DFT results

1. aqueous Si etch reaction in which water assisted by NH2(CH2)2NH2 splits the Si-Si bond of the model cluster Si(SiH3)(OH)2-SiH3, extra explicit waters: 3, etchant: 1 M, mechanism: associative: ωB97M-V/SMD//B3LYP-D4 (remark: this method missed its lab check) ΔG‡ component at 25 °C from the electronic energy in vacuum -5.8 kJ mol⁻¹, continuum solvation contribution to ΔG‡ at 25 °C -11.6 kJ mol⁻¹, contribution of the zero-point energy change to the free energy of activation at 25 °C 10.9 kJ mol⁻¹, ΔH_therm contribution to ΔG‡(25 °C) -4.3 kJ mol⁻¹, entropy correction (-TΔS) to the Gibbs activation energy at 25 °C 63.3 kJ mol⁻¹
2. Ge–Ge bond-breaking reaction of N(CH3)4⁺/OH⁻ with Ge(GeH3)(OH)2-GeH3, a cluster model for germanium, in water, microsolvated by 3 additional H2O, c(preassociated etchant) = 1 mol/L, associative path: ωB97M-V/SMD//B3LYP-D4 (remark: this method missed its lab check; ωB97M-V's barriers for Ge and SiGe are far above those from measured etch rates) ΔG‡ component at 25 °C from the electronic energy in vacuum -118.1 kJ mol⁻¹, continuum solvation contribution to ΔG‡ at 25 °C 124.5 kJ mol⁻¹, contribution of the zero-point energy change to the free energy of activation at 25 °C -1.9 kJ mol⁻¹, ΔH_therm contribution to ΔG‡(25 °C) -1.6 kJ mol⁻¹, entropy correction (-TΔS) to the Gibbs activation energy at 25 °C 60.1 kJ mol⁻¹
3. aqueous cleavage of the Zn-O bond of Zn(OH)(H2O)2-OZn(OH)(H2O)2 (a cluster model of an oxide of In, Ga, Zn or Sn, such as IGZO or ITO) by two HF, extra explicit H2O: 3, etchant: 1 mol/L, preassociated, pathway: metal binds incoming ligand first: ωB97M-V/SMD//B3LYP-D4 (remark: this method missed its lab check; the metal has fewer neighbors than in many solids, so may react far more easily than its film; the metal may hold too few waters; ωB97M-V's barriers on metals are below measured ones; forms with a further bridge, which can be much lower, were left out) ΔG‡ component at 25 °C from the electronic energy in vacuum 19.3 kJ mol⁻¹, continuum solvation contribution to ΔG‡ at 25 °C 6.3 kJ mol⁻¹, contribution of the zero-point energy change to the free energy of activation at 25 °C 1.8 kJ mol⁻¹, ΔH_therm contribution to ΔG‡(25 °C) -4.5 kJ mol⁻¹, entropy correction (-TΔS) to the Gibbs activation energy at 25 °C 9.8 kJ mol⁻¹
4. the aqueous cleavage of the Si-N bond of Si(OH)2-NH in the ring Si(OH)2NH(SiH2NH)2 (a cluster model of silicon nitride) by acid hydrolysis with H3O⁺, 3 further explicit waters, etchant at 1 mol/L, associative path: ωB97M-V/SMD//B3LYP-D4 (remark: this method missed its lab check; ωB97M-V's Si-N barriers are far below those from measured etch rates) ΔG‡ component at 25 °C from the electronic energy in vacuum -104.1 kJ mol⁻¹, continuum solvation contribution to ΔG‡ at 25 °C 60.8 kJ mol⁻¹, contribution of the zero-point energy change to the free energy of activation at 25 °C 23.8 kJ mol⁻¹, ΔH_therm contribution to ΔG‡(25 °C) -8.5 kJ mol⁻¹, entropy correction (-TΔS) to the Gibbs activation energy at 25 °C 73.0 kJ mol⁻¹
5. Ga-As bond oxidation in an aqueous medium with HO2⁻ as the oxidant (GaAs represented by a Ga(OH)2(H2O)-AsH2 cluster), explicit solvation by 3 extra waters, 1 molar etchant, oxidation in more than one elementary step: ωB97M-V/SMD//B3LYP-D4 (remark: this method missed its lab check; leaves out a competing branch in which the oxidant splits; B3LYP-D4 and ωB97M-V disagree, so the saddle may be misplaced; probably too high, as this functional overestimates saddles with a long O-O bond; the metal has fewer neighbors than in many solids, so may react far more easily than its film; the metal may hold too few waters; ωB97M-V's barriers on metals are below measured ones) ΔG‡ component at 25 °C from the electronic energy in vacuum 135.0 kJ mol⁻¹, continuum solvation contribution to ΔG‡ at 25 °C -19.3 kJ mol⁻¹, contribution of the zero-point energy change to the free energy of activation at 25 °C -11.1 kJ mol⁻¹, ΔH_therm contribution to ΔG‡(25 °C) 2.8 kJ mol⁻¹, entropy correction (-TΔS) to the Gibbs activation energy at 25 °C -5.8 kJ mol⁻¹
6. Si nitride Si-N bond cleavage by NH2O⁻ (Si(NH2)2(OH)-NHSiH3 cluster, aqueous phase), extra explicit waters: 3, etchant: 1 M, mechanism: associative: ωB97M-V/SMD//B3LYP-D4 (remark: this method missed its lab check; ωB97M-V's Si-N barriers are far below those from measured etch rates) ΔG‡ component at 25 °C from the electronic energy in vacuum 66.2 kJ mol⁻¹, continuum solvation contribution to ΔG‡ at 25 °C -8.0 kJ mol⁻¹, contribution of the zero-point energy change to the free energy of activation at 25 °C -6.1 kJ mol⁻¹, ΔH_therm contribution to ΔG‡(25 °C) -4.8 kJ mol⁻¹, entropy correction (-TΔS) to the Gibbs activation energy at 25 °C 12.7 kJ mol⁻¹
7. nucleophilic attack by F⁻(aq) on the SiON model cluster Si(NH2)3-OSiH3 with rupture of the Si–O bond, extra explicit waters: 3, etchant: 1 M, mechanism: associative: ωB97M-V/SMD//B3LYP-D4 (remark: this method missed its lab check) ΔG‡ component at 25 °C from the electronic energy in vacuum -56.1 kJ mol⁻¹, continuum solvation contribution to ΔG‡ at 25 °C 59.3 kJ mol⁻¹, contribution of the zero-point energy change to the free energy of activation at 25 °C 9.4 kJ mol⁻¹, ΔH_therm contribution to ΔG‡(25 °C) -2.9 kJ mol⁻¹, entropy correction (-TΔS) to the Gibbs activation energy at 25 °C 59.6 kJ mol⁻¹
8. hydrolysis of the Ge-Ge bond in GeH(GeH3)F-GeH3 (a cluster model of germanium) in aqueous solution, in neat water with 3 additional explicit waters, associative route: ωB97M-V/SMD//B3LYP-D4 (remark: this method missed its lab check; ωB97M-V's barriers for Ge and SiGe are far above those from measured etch rates) ΔG‡ component at 25 °C from the electronic energy in vacuum 154.0 kJ mol⁻¹, continuum solvation contribution to ΔG‡ at 25 °C -47.3 kJ mol⁻¹, contribution of the zero-point energy change to the free energy of activation at 25 °C -8.7 kJ mol⁻¹, ΔH_therm contribution to ΔG‡(25 °C) -0.3 kJ mol⁻¹, entropy correction (-TΔS) to the Gibbs activation energy at 25 °C 44.8 kJ mol⁻¹